DFT results

Q: What does r²SCAN give for AgBS3 (space group Pna21)?
A: The calculated energy gap is 1.59 eV.

Q: What does a learned potential, on a structure that the potential relaxed and DFT didn't give for GaCuF6 (space group No. 150)?
A: The V_MLIP (MLIP-relaxed geometry, not DFT-relaxed) is 10.93 A^3/atom, the formation energy from a machine-learning potential on its own relaxed structure without DFT relaxation is -2.109 eV per atom and the energy relative to competing phases from a machine-learning potential, on a geometry optimized with the potential but not with DFT is 46 meV atom⁻¹.

Q: What does GGA-PBE give for RhThAs (space group No. 62)?
A: The net magnetization is 0.00 μ_B/atom.

Task: estimate the r2SCAN+rVV10 result for CuRb3Cl5 (space group No. 2).
Answer: atomic volume 27.4 A^3/atom

Task: estimate the r²SCAN result for Fe3Mn4Ta (space group No. 164) (remark: the magnetic order is undecided).
Answer: net magnetization 0.00 μ_B/atom

Task: estimate the r²SCAN result for SnNiNa2O4 (space group No. 10).
Answer: largest site-resolved magnetic moment 1.65 μB, volume magnetization μ0M 0.00 T and magnetic energy difference ΔE = E_other − EFM (lowest-energy other order) -5 meV per magnetic atom

Q: What does r²SCAN give for FeErC2 (space group No. 38) (remark: 4f moments left out)?
A: The largest site-resolved magnetic moment is 1.63 μB, the volume magnetization μ0M is 0.00 T, the unsigned degree of spin polarisation at EF is 0.0 % and the magnetic energy difference ΔE = E_other − EFM (lowest-energy other order) is -5 meV per magnetic atom.

Q: What does r²SCAN give for V2MgH7 (space group No. 139) (nonmagnetic calculation)?
A: The formation energy from the elements is -0.14 eV per atom.

Q: What does r2SCAN+rVV10 give for BiPbAsTe (space group No. 160)?
A: The formation energy from the elements is -0.22 eV per atom.

Q: What does r²SCAN give for scheelite-type VYbO4?
A: The largest site-resolved magnetic moment is 0.94 μB, the volume magnetization μ0M is 0.17 T and the magnetic energy difference ΔE = E_other − EFM (lowest-energy other order) is 1 meV per magnetic atom.

Task: estimate the r²SCAN result for Ru2ScC2 (space group No. 57).
Answer: calculated density 7.95 g/cm³, energy above the convex hull of competing phases 316 meV atom⁻¹, cohesion energy 6.37 eV per atom and total density of states (TDOS) at EF 0.50 per eV per atom

Task: estimate the r²SCAN result for CoCs2H5 (space group No. 42).
Answer: atomic volume 21.5 A^3/atom

Q: What does r2SCAN+U give for VCsCl3 (space group No. 194)?
A: The net magnetization is 0.00 μ_B/atom.

Q: What does r²SCAN give for PdTiSi (space group No. 189)?
A: The formation energy from the elements is -0.83 eV per atom.

Task: estimate the HSE result for Cd7Cs2Te8 (space group No. 1).
Answer: calculated energy gap 1.81 eV

Q: What does PBEsol+DMFT at 600 K, paramagnetic give for Mn3NiAc4O12 (space group No. 148) (double counting: following, kelvin: 600) (remark: probably too wide)?
A: The PM-state E_gap (DMFT) is 2.1 eV.